Computed values

DFT-PBE run on α-MgPd3 (I4/mmm, No. 139), Cd_Pd center (site 1 of 3), 8.33% Cd (remark: doubtful) finished: D(E) averaged from about 0.4 eV below to about 0.4 eV above EF = 0.537 states/eV per atom
revPBE+D3(BJ) run on NiAs-type AlAs (P63/mmc), neutral Al interstitial, 72-atom cell finished: D(E) averaged from about 0.4 eV below to about 0.4 eV above EF = 0.158 states/eV per atom
RPBE run on AgCu5Sn2 (Amm2, No. 38), Au_Cu center (site 1 of 3), 10% Au finished: D(E) averaged from about 0.4 eV below to about 0.4 eV above EF = 0.267 states/eV per atom
DFT-PBE run on Cr3Fe4S8Ti (P-3m1, No. 164) (remark: not the ground state; doubtful) finished: D(E) averaged from about 0.4 eV below to about 0.4 eV above EF = 0.721 states/eV per atom, largest atomic spin magnetic moment = 2.851 μ_B
DFT-PBEsol run on Fe2Co3Pt3 (P-4m2), Cu substituting for Fe (next to 8 Co and 4 Pt), 25% Cu finished: D(E) averaged from about 0.4 eV below to about 0.4 eV above EF = 1.027 states/eV per atom, spin polarisation in the vicinity of the Fermi level = -44.08 %, M_tot per cell = 21.17 μ_B, largest atomic spin magnetic moment = 2.902 μ_B
DFT (r2SCAN) run on Mn2Ni3Pt3 (P4mm, No. 99) finished: D(E) averaged from about 0.4 eV below to about 0.4 eV above EF = 0.590 states/eV per atom, spin polarisation in the vicinity of the Fermi level = -16.78 %, largest atomic spin magnetic moment = 3.808 μ_B
DFT-PBEsol run on Ge3Ni2Pt2Si (Pm, No. 6) finished: D(E) averaged from about 0.4 eV below to about 0.4 eV above EF = 0.329 states/eV per atom
DFT (r2SCAN) run on Mo3Te8W (Pm, No. 6) finished: D(E) averaged from about 0.4 eV below to about 0.4 eV above EF = 0.275 states/eV per atom
vdW-DF-cx run on GeSiW (Cmcm, No. 63), As_Si center, 1 in 12 finished: D(E) averaged from about 0.4 eV below to about 0.4 eV above EF = 0.221 states/eV per atom
DFT-PBE run on Ta (Im-3m, No. 229) finished: D(E) averaged from about 0.4 eV below to about 0.4 eV above EF = 1.293 states/eV per atom
DFT (r2SCAN) run on PdSe2 (Pa-3, No. 205), Cu_Pd center, 1 in 8 finished: D(E) averaged from about 0.4 eV below to about 0.4 eV above EF = 0.544 states/eV per atom
DFT-PBEsol run on CCs2GeS (P-6m2, No. 187), Sb_Ge center, 1 in 7 finished: D(E) averaged from about 0.4 eV below to about 0.4 eV above EF = 0.441 states/eV per atom
r²SCAN+rVV10 run on PtSe2Te2Ti (Pm, No. 6), Bi_Te center (next to 1 Pt and 2 Ti), 1 in 8 finished: D(E) averaged from about 0.4 eV below to about 0.4 eV above EF = 0.276 states/eV per atom
DFT (r2SCAN) run on dhcp Al (P63/mmc), neutral Al interstitial, 36-atom cell finished: D(E) averaged from about 0.4 eV below to about 0.4 eV above EF = 0.357 states/eV per atom
PBE+D3(BJ) run on CaCuO2 (P4/mmm), Bi substituting for Cu, 1 in 8 finished: D(E) averaged from about 0.4 eV below to about 0.4 eV above EF = 0.165 states/eV per atom
DFT-PBEsol run on AsNb2P (Imm2, No. 44), Ge_As center, 11.1% Ge finished: D(E) averaged from about 0.4 eV below to about 0.4 eV above EF = 0.307 states/eV per atom
DFT-PBEsol run on CInTi2 (P6_3/mmc, No. 194), Cd_In center, 1 in 8 finished: D(E) averaged from about 0.4 eV below to about 0.4 eV above EF = 0.403 states/eV per atom
DFT-PBE run on PtNiAl4 (I422), Ag substituting for Ni, 25% Ag finished: D(E) averaged from about 0.4 eV below to about 0.4 eV above EF = 0.418 states/eV per atom
DFT-PBE run on BrCl2PSc2 (P4/mmm, No. 123) (remark: doubtful) finished: D(E) averaged from about 0.4 eV below to about 0.4 eV above EF = 0.326 states/eV per atom
LAK run on fcc Pt (remark: doubtful) finished: D(E) averaged from about 0.4 eV below to about 0.4 eV above EF = 1.480 states/eV per atom
r²SCAN+rVV10 run on PtSSe (P3m1), N substituting for S (site 4 of 4), 8.33% N finished: D(E) averaged from about 0.4 eV below to about 0.4 eV above EF = 0.132 states/eV per atom
r²SCAN+D3(BJ) run on C4GeSi5 (Cm, No. 8) finished: D(E) averaged from about 0.4 eV below to about 0.4 eV above EF = 0.091 states/eV per atom
r²SCAN+rVV10 run on S3TaTeW (P3m1, No. 156) (remark: doubtful) finished: D(E) averaged from about 0.4 eV below to about 0.4 eV above EF = 0.367 states/eV per atom
DFT-PBE run on Au (Fm-3m), neutral C interstitial, 27-atom cell (remark: doubtful: the k-mesh, or the interpolation on it, may be too coarse) finished: D(E) averaged from about 0.4 eV below to about 0.4 eV above EF = 0.344 states/eV per atom